* VFe3 in I4/mmm: PBEsol+SOC (remark: doubtful) calculated band-gap energy 0.00 eV